AgAlSSe (Cc)
functional: GGA-PBE
highest zone-centre vibration of the computed cell: 410.5 cm⁻¹
hole mass (harmonic mean over directions): 0.493 m_e

MgZn3O4 (P-43m)
functional: PET-MAD-S 1.6 (machine-learned potential)
highest zone-centre vibration of the computed cell: 545.1 cm⁻¹
energy of mixing from ZnO and MgO in the F-43m structure: -4.195 meV/atom

Al5BP6 (P31m)
functional: GGA-PBE
highest zone-centre vibration of the computed cell: 612.8 cm⁻¹
energy of mixing from BP and AlP in the P63mc structure: 79.15 meV/atom

ScAlN2 (Pmm2)
functional: GGA-PBEsol
highest zone-centre vibration of the computed cell: 755.9 cm⁻¹

VZr2NbO8 (I-4)
functional: MACE-MPA-0 (machine-learned potential)
highest zone-centre vibration of the computed cell: 753.7 cm⁻¹

InBiTaSbO8 (Cm)
functional: SevenNet-0+D3(BJ) (machine-learned potential)
highest zone-centre vibration of the computed cell: 867.2 cm⁻¹

SnGe (P63mc)
functional: GFN1-xTB (tight binding)
highest zone-centre vibration of the computed cell: 235.8 cm⁻¹

ZnCd3Te4 (P-43m)
functional: GGA-PBE
highest zone-centre vibration of the computed cell: 154.5 cm⁻¹
energy of mixing from CdTe and ZnTe in the F-43m structure: 6.784 meV/atom

NaAgLi2H8N4 (C2)
functional: PET-MAD-S 1.6 (machine-learned potential)
highest zone-centre vibration of the computed cell: 3453 cm⁻¹

GeSnSi2O8 (Immm)
functional: rigid-ion Morse (force field)
highest zone-centre vibration of the computed cell: 1022 cm⁻¹
energy of mixing from GeSi3O8 and GeSn3O8 in the Immm structure: 50.40 meV/atom

CsRbIn2Br3F3 (R3m)
functional: PET-MAD-S 1.6 (machine-learned potential)
highest zone-centre vibration of the computed cell: 415.8 cm⁻¹

AlGaP2 (P-4m2)
functional: PET-MAD-S 1.6 (machine-learned potential)
highest zone-centre vibration of the computed cell: 429.1 cm⁻¹
energy of mixing from AlP and GaP in the F-43m structure: 1.361 meV/atom

ZrTiO4 (C2)
functional: GGA-PBEsol
highest zone-centre vibration of the computed cell: 821.6 cm⁻¹

AlB3N4, free-standing 2D crystal
functional: PET-OMat-S (machine-learned potential)
highest zone-centre vibration of the computed cell: 1263 cm⁻¹

Al3In2GaP3As3 (Cm)
functional: GGA-PBEsol
highest zone-centre vibration of the computed cell: 414.8 cm⁻¹
energy of mixing from AlGaPAs and AlInPAs in the R3m structure: -2.775 meV/atom
hole mass (harmonic mean over directions): 0.201 m_e

Hf6ZrMoN4 (Imm2)
functional: SevenNet-0 (machine-learned potential)
highest zone-centre vibration of the computed cell: 532.4 cm⁻¹

La2Pd4As3P (Amm2)
functional: SevenNet-0 (machine-learned potential)
highest zone-centre vibration of the computed cell: 270.9 cm⁻¹
energy of mixing from LaPd2As2 and LaPd2P2 in the I4/mmm structure: -6.267 meV/atom

Pb2SeS (P4/mmm)
functional: GGA-PBE
highest zone-centre vibration of the computed cell: 96.05 cm⁻¹
energy of mixing from PbS and PbSe in the Fm-3m structure: 12.78 meV/atom

Se (P3121)
functional: r²SCAN+rVV10
highest zone-centre vibration of the computed cell: 249.0 cm⁻¹

TlAgAl2F8 (I4/mmm)
functional: SevenNet-l3i5 (machine-learned potential)
highest zone-centre vibration of the computed cell: 667.7 cm⁻¹

rock salt LuS
functional: MACE-MPA-0 (machine-learned potential)
highest zone-centre vibration of the computed cell: 269.9 cm⁻¹

KLiTaNbO6 (C2)
functional: GGA-PBEsol
highest zone-centre vibration of the computed cell: 767.0 cm⁻¹

NaLiCO3 (C2/m)
functional: MACE-MPA-0+D3(BJ) (machine-learned potential)
highest zone-centre vibration of the computed cell: 1415 cm⁻¹

Ag2Ga2Se3S (C2)
functional: GGA-PBEsol
highest zone-centre vibration of the computed cell: 341.6 cm⁻¹
energy of mixing from AgGaS2 and AgGaSe2 in the I-42d structure: 1.718 meV/atom